[r2SCAN+rVV10] a free-standing (001) film of 12 cation layers cut from polar orthorhombic (Pca21) ZrO2, polar axis c, bare, faces named by its polarization as cut (remark: not checked against measurements; the film left that phase as it relaxed, and what it became depends on the search): effective coordination number in cation layer 1 (counted from the polarization's positive face) = 5.3, effective coordination number in cation layer 2 (counted from the polarization's positive face) = 6.7, effective coordination number in cation layer 3 (counted from the polarization's positive face) = 6.8, effective coordination number in cation layer 4 (counted from the polarization's positive face) = 6.8, effective coordination number in cation layer 5 (counted from the polarization's positive face) = 6.7, effective coordination number in cation layer 6 (counted from the polarization's positive face) = 6.7
[r2SCAN+rVV10] freestanding (001)-oriented antipolar Pbca Hf0.5Zr0.5O2 thin film with a thickness of 2 cation layers, indexed on a 10.0 × 5.2 × 5.1 Å cell, Hf and Zr in alternate planes, bare (remark: not checked against measurements; the film left that phase as it relaxed, and what it became depends on the search): effective coordination number in cation layer 1 (counted from the face with the higher vacuum level) = 4.7, effective coordination number in cation layer 2 (counted from the face with the higher vacuum level) = 4.8
[r2SCAN+rVV10] a free-standing (111) film of 8 cation layers cut from polar orthorhombic (Pca21) HfO2, polar axis c, in-plane lattice relaxed, with areas as cut, bare (remark: not checked against measurements): effective coordination number in cation layer 1 (counted from the polarization's positive face) = 5.7, effective coordination number in cation layer 2 (counted from the polarization's positive face) = 6.7, effective coordination number in cation layer 3 (counted from the polarization's positive face) = 6.6, effective coordination number in cation layer 4 (counted from the polarization's positive face) = 6.6, effective coordination number in cation layer 5 (counted from the polarization's positive face) = 6.6, effective coordination number in cation layer 6 (counted from the polarization's positive face) = 6.6